First-principles data

Q: What does rev-vdW-DF2 give for Ru(C2H5)Cp adsorbed on Ru(0001)?
A: The minimum Ru-Ru bond length between adsorbate and surface is 2.49 Å, the shortest C-Ru distance (adsorbate C, surface Ru) is 2.27 Å, the shortest H-Ru distance (adsorbate H, surface Ru) is 1.78 Å, the longest Ru-C bond length in the adsorbate is 2.32 Å, the intra-adsorbate C–H bond length is 1.25 Å and the max. C-C bond length (adsorbate) is 1.53 Å.